Simulation summary

With r²SCAN, we obtain for tetragonal intermetallic MoMn2Pt9 [P4/mmm] an average net Bader charge per Mo atom of 1.29 e, an average net Bader charge per Mn atom of 1.11 e and an average net Bader charge per Pt atom of -0.39 e.